DFT results

Formula; Space group; System; Method; Remark; Maximum stable charge state, q_max [e]; Minimum stable charge state [e]
ordered Sc0.125Al0.875N; Cm; Pb_Sc defect, an ordered alloy; r2SCAN with HSE06 band edges; this method missed its lab check; 1; -1